Computed values

1. MoSr3Te5 (I4/mcm, #140): DFT-r2SCAN (remark: the magnetic order is undecided) maximum local magnetic moment 1.34 μ_B, spontaneous magnetization 0.00 T, unsigned degree of spin polarisation at EF 0.00 %, energy gain of the FM state over the most stable alternative spin configuration -3 meV per magnetic atom
2. KMoNaO4 (Pnma, #62): DFT-HSE06 formation enthalpy -2.1 eV atom⁻¹
3. CdPt4Th5 (Pmmm, #47): DFT-r2SCAN shear modulus of elasticity 25 GPa, Young's modulus E 68 GPa
4. Co4Mn2Si (R-3m, #166): DFT-r2SCAN formation enthalpy -0.1 eV atom⁻¹
5. Ir2MoO6 (P4_2/mnm, #136): DFT-r2SCAN formation enthalpy -1.3 eV atom⁻¹
6. Mn5ZrO8 (C2221): DFT-r2SCAN shear modulus of elasticity 42 GPa, Young's modulus E 114 GPa
7. MoN2Nb (P-6m2, #187): DFT-r2SCAN calculated band gap 0.0 eV
8. BHf2 (P-6m2, #187): DFT-r2SCAN formation enthalpy -0.5 eV atom⁻¹
9. SnSr2Tl2Zn (P3m1, #156): DFT-r2SCAN energy released on N2 uptake 0.67 eV per molecule, gravimetric N2 uptake in the first step 1.8 %
10. Ba2InF7 (P4/mbm): DFT-r2SCAN formation enthalpy -3.6 eV atom⁻¹
11. (0001)-oriented K2Na7Sb3 surface (P-3m1, #164): DFT-r2SCAN (remark: may be polar) surface energy 0.4 J/m^2
12. TiN2O6 (P1): r2SCAN+U+rVV10 atomic volume 13 Å^3/atom